Computed values

[rSCAN] Al2GaBP4 [Pmm2], Si incorporated on the B sublattice (SiB), 1 out of 4 (remark: doubtful: it includes the strain energy of another functional's geometry): substitution energy = -0.42 eV
[PBE+D3] Cu3Ca2SrO6 [P2/m], Cl incorporated on the O sublattice (ClO) (site 1 of 2), 1 out of 12 (remark: doubtful: it includes the strain energy of another functional's geometry): substitution energy = 1.71 eV